| formula | symmetry | system | method | remark | result |
|---|---|---|---|---|---|
| initially bare monoclinic HfO2(-111), then modified (added HCl: 10.7 per nm²) | - | recoil ejection of HCl from the surface, kick along the outward normal to the group HCl as a whole, which has no covalent bonds to the surface and whose Cl lies 2.95 Å below the highest atom, 1.31 nm² cell at 0 K | r²SCAN | - | Cl-H bond length within the group (before the kick) 1.30 Å; H-Cl distance at its nearest contact with the surface (before the kick) 2.33 Å; total Bader charge of the group (before the kick) -0.02 e; Bader charge of the kicked Cl (before the kick) -0.41 e |
| amorphous Ga-Zn oxide (Ga:Zn = 1:1) | - | Zn atom (bonded to 5 O; to 4 O without the defect; 3.97 Å from the defect) at interstitial H (charge -1; as H on metal; nearest metals Zn at 1.6 Å, Zn at 1.7 Å, Ga at 3.2 Å, Ga at 3.2 Å and Ga at 3.5 Å) | HSE06 on r2SCAN geometries | such values missed their lab check; a learned potential made the glass; usually not the lowest form at this charge; includes a lasting rearrangement of the glass | quadrupole coupling C_Q of ⁶⁷Zn -21.7 MHz |
| the gas-phase ligand exchange Ti(N(CH3)2)3Cp + SiH2Cl2 → Ti(N(CH3)2)2CpCl + SiH2ClN(CH3)2 | - | - | r2SCAN-D4//ωB97X-D3(BJ) | not checked against measurements | reaction enthalpy at 298 K -83.8 kJ/mol |
| V_P near the interface of pseudomorphic In0.5Ga0.5As on InP(001) | - | 5.2 Å into the InP from interface 1, at a site bonded to 4 In, Fermi level at the VBM of In0.5Ga0.5As, against black P | r²SCAN | one site in one model; not checked against measurements | formation energy (charge +3) 3.53 eV; formation energy (charge +2) 3.22 eV; formation energy (charge +1) 2.56 eV; formation energy (charge 0) 2.97 eV; formation energy (charge -1) 3.24 eV |
| formation of surface-bound Mo(N(CH3)2)3 and N(CH3)2 fragments from adsorbed Mo(N(CH3)2)4 on the (110) face of Mo5Si3 terminated by Si atoms | - | - | r2SCAN+rVV10//rev-vdW-DF2 | this method puts whole depositions too far uphill | reaction energy (each species adsorbed separately) -1.60 eV |
| GaP | - | osmium replacing gallium, charge 0, spin 1/2, about C3v symmetry, nucleus: Os with 4 P at 2.27 to 2.30 Å, part of the defect and with the most spin | DD-PBE0 on HSE06 geometries | transition-metal guests' couplings missed their lab check; much of the isotropic part may be the PAW potential's error; the PAW potential made test molecules' isotropic parts too large; the orbital term is left out, and may be large; the isotropic part lacks core polarization | isotropic ¹⁸⁹Os hyperfine coupling a -83.0 MHz |
| free-standing single layer of 1T-SnS2 with one adsorbed silicon atom | - | - | r2SCAN+rVV10 | the adatom has sunk in, nearly as a split interstitial; the carrier is lower when delocalised; the same atoms are lower as another defect; such values missed their lab check | transition level above valence band (-1/-2) 2.62 eV; transition level below conduction band (-1/-2) -0.67 eV; transition level relative to the vacuum level (-1/-2) -4.49 eV |
| N_Si near the SiO2/Si(001) interface | - | 2.9 Å into the Si from interface 2, Si coordination 4 | HSE | one site in one model; this method missed its lab check | isotropic Si-29 hyperfine coupling of the atom with the most spin (charge state 0) -235.8 MHz |
| Ir(acac)(CO)2 adsorbed on Ir(111) precovered with 5.0 C2H5 per nm² | - | 1.61 nm² cell, acac: acetylacetonate | optB88-vdW//rev-vdW-DF2 | the same calculation in rev-vdW-DF2 missed its lab check on clean surfaces | adsorption energy (negative if bound) -1.41 eV; change in adsorption energy from the clean surface (positive if weaker) 1.59 eV |
| third reaction intermediate for HF-induced rupture of the Si-N bond in a Si(NHSiH3)F2-NHSiH3 cluster representing silicon nitride, in aqueous solution | - | 3 further explicit waters, etchant at 1 mol/L, associative path; at this point: adduct | B3LYP-D4/C-PCM | - | Si-N distance (bond to the leaving group) 1.953 Å; Si-O distance (new bond) 1.899 Å; angle between the new bond and the bond to the leaving group 173 degrees |
| Ge at a Σ = 5 (001) twist boundary in fcc Rh | - | Rh substitutional site, 1.1 Å off the boundary plane, 1 solute/0.72 nm² | r²SCAN | this method missed its lab check | segregation energy from a substitutional site in bulk Rh (negative if bound) -0.56 eV |
| thermal Ru ALD (precursor: Ru(TMM)(CO)3, first reactant: O2, second reactant: H2, substrate: Ru(10-11)) | - | doses: 10 Pa for 2 s then 100 Pa for 10 s then 100 Pa for 10 s, with 5 s purges, tmm: trimethylenemethane | a mean-field microkinetic model on optB88-vdW//rev-vdW-DF2 (worse than guessing on published processes) | this model missed its lab check; the model has no sink for the precursor's carbon, so any that stays limits growth; no sign that the precursor is stable; saturation is unsure, as dense layers rebuild the surface | highest temperature of the ALD window (scanned from 50 to 400 °C) 400 °C |
| NbSi2 | P6222 | Li migration by the vacancy mechanism, on Si's site, paired with a vacancy of Si | optB86b-vdW on r2SCAN geometries | not checked against measurements | solute-vacancy binding energy (positive if they attract) 0.01 eV |
| Nb4N3 | I4/mmm | Cr migration by the vacancy mechanism, on Nb's site, paired with a vacancy of Nb | optB86b-vdW on r2SCAN geometries | the same calculation in r2SCAN missed its lab check | activation energy of diffusion at a fixed vacancy concentration 3.00 eV |
| Si | - | substitutional antimony dopant next to a substitutional carbon dopant, net magnetization 0 μB (q = +1), 1 μB (q = 0) | DD-r2SCAN | the pair isn't bound at some charges; such values missed their lab check | relaxation energy (charge +1, from the geometry of charge 0) 0.50 eV; Huang Rhys factor (charge +1, from the geometry of charge 0) 14; effective phonon energy (charge +1, along the +1/0 configuration coordinate) 37 meV; effective phonon energy (charge 0, along the +1/0 configuration coordinate) 21 meV; emission width at 0 K (hole capture at charge 0) 0.27 eV |
| InGaZnO4 | P2/m | Re on Ga's site, Ga and Zn ordered in rows, charge +2, spin 1, about Cs symmetry, nucleus: In with 6 O at 2.15 to 2.31 Å, 3.69 Å from the atom with the most spin | DD-PBE0 on HSE06 geometries | the isotropic part lacks core polarization | isotropic ¹¹⁵In hyperfine coupling a 22.7 MHz; axial ¹¹⁵In hyperfine coupling b (A∥ = a + 2b) 1.97 MHz |